TiHfNiAu [P4mm] was studied in PBEsol, where its bulk resistivity at room temperature equals 18.2 uOhm cm.
Within PBEsol, NbTi<sub>3</sub>C<sub>2</sub>N<sub>2</sub> [I4/mmm, #139] (constrained to the HfTi<sub>3</sub>C<sub>2</sub>N<sub>2</sub> lattice) is found to have a bulk resistivity at room temperature of 24.4 uOhm cm.
HfNb<sub>3</sub>Ga<sub>2</sub>N<sub>2</sub> [P3m1, #156] was studied in r2SCAN, where its bulk resistivity at room temperature equals 54.9 uOhm cm.
Within PBEsol, BaMg<sub>2</sub>Ag<sub>4</sub> [I4/mmm, #139] is found to have a bulk resistivity at room temperature of 16.5 uOhm cm.
Within PBEsol, FeB-type zirconium monogermanide is found to have a bulk resistivity at room temperature of 24.0 uOhm cm. As measured, ZrGe (Pnma) has a resistivity of 61.8 μΩ cm (298 K).
Within PBEsol, YScNi<sub>2</sub>Al<sub>4</sub> [Amm2, #38] is found to have a bulk resistivity at room temperature of 23.5 uOhm cm.
Within PBEsol, Sc<sub>2</sub>HfCu [P4/mmm, #123] is found to have a bulk resistivity at room temperature of 35.8 uOhm cm.
ScAu<sub>2</sub>Sn [P4/mmm, #123] was studied in r2SCAN, where its bulk resistivity at room temperature equals 21.1 uOhm cm.